Q: What does r2SCAN give for IrZn in #12?
A: The field gradient Vzz (Ir) is 5.57 ×10²¹ V/m², the field gradient's asymmetry (Ir) is 0.44, the quadrupole coupling size (Ir) is 110 MHz and the highest NQR line (Ir) is 56.7 MHz.

Q: What does r2SCAN give for TiRhAuZn in P4mm?
A: The field gradient Vzz (Rh) is -1.07 ×10²¹ V/m².

Q: What does r2SCAN give for Y5Ir3 in P63/mcm?
A: The field gradient Vzz (Ir) is -12.1 ×10²¹ V/m², the field gradient's asymmetry (Ir) is 0.96, the quadrupole coupling size (Ir) is 239 MHz and the highest NQR line (Ir) is 137 MHz.

Q: What does r2SCAN give for ScNiPt6 in P4/mmm?
A: The field gradient Vzz (Ni) is 2.64 ×10²¹ V/m².

Q: What does r2SCAN give for AgIrO6Te in #163?
A: The field gradient Vzz (Ag) is 0.042 ×10²¹ V/m², the field gradient's asymmetry (Ag) is 0.53, the field gradient Vzz (Ir) is -16.3 ×10²¹ V/m², the field gradient's asymmetry (Ir) is 0.01, the quadrupole coupling size (Ir) is 321 MHz and the highest NQR line (Ir) is 160 MHz.

Task: estimate the r2SCAN result for Al3AuLa3 in #12.
Answer: field gradient Vzz (Au) 16.5 ×10²¹ V/m², field gradient's asymmetry (Au) 0.28, quadrupole coupling size (Au) 218 MHz and highest NQR line (Au) 111 MHz

Task: estimate the r2SCAN result for Au2Mg3Sn in #123.
Answer: field gradient Vzz (Au) 2.59 ×10²¹ V/m², field gradient's asymmetry (Au) 0.00, quadrupole coupling size (Au) 34.3 MHz and highest NQR line (Au) 17.2 MHz

Q: What does r2SCAN+rVV10 give for CsHgBr2F in P21/m?
A: The field gradient Vzz (Hg) is -33.9 ×10²¹ V/m² and the field gradient's asymmetry (Hg) is 0.70.

Task: estimate the r2SCAN+rVV10 result for BaGe2Sr2Zn2 in #166.
Answer: field gradient Vzz (Ba) -5.57 ×10²¹ V/m², field gradient's asymmetry (Ba) 0.00, quadrupole coupling size (Ba) 31.8 MHz, highest NQR line (Ba) 15.9 MHz, field gradient Vzz (Sr) -0.97 ×10²¹ V/m² and field gradient's asymmetry (Sr) 0.00

Q: What does r2SCAN give for GaLaPt2 in #62?
A: The field gradient Vzz (Pt) is -22.9 ×10²¹ V/m² and the field gradient's asymmetry (Pt) is 0.82.

Task: estimate the r2SCAN result for PdPt2Y3 in #65.
Answer: field gradient Vzz (Pt) -1.34 ×10²¹ V/m² and field gradient's asymmetry (Pt) 0.49

Task: estimate the r2SCAN result for Ti3AuC in P21/m.
Answer: field gradient Vzz (Au) -17.1 ×10²¹ V/m², field gradient's asymmetry (Au) 0.49, quadrupole coupling size (Au) 227 MHz and highest NQR line (Au) 118 MHz

Q: What does r2SCAN+rVV10 give for AuMo6Te6 in C2?
A: The field gradient Vzz (Au) is 9.08 ×10²¹ V/m², the field gradient's asymmetry (Au) is 0.94, the quadrupole coupling size (Au) is 120 MHz and the highest NQR line (Au) is 68.3 MHz.

Task: estimate the r2SCAN result for Gd2Ir2LaMg3Pt in #38.
Answer: field gradient Vzz (La) 0.61 ×10²¹ V/m², field gradient's asymmetry (La) 0.18, quadrupole coupling size (La) 3.06 MHz and highest NQR line (La) 0.653 MHz

Q: What does r2SCAN+rVV10 give for TlAg2IrCl6 in R-3?
A: The field gradient Vzz (Ir) is 0.021 ×10²¹ V/m² and the field gradient's asymmetry (Ir) is 0.00.

Q: What does r2SCAN give for Ag2AuSn4 in #12?
A: The field gradient Vzz (Au) is -1.95 ×10²¹ V/m², the field gradient's asymmetry (Au) is 0.91, the quadrupole coupling size (Au) is 25.8 MHz and the highest NQR line (Au) is 14.6 MHz.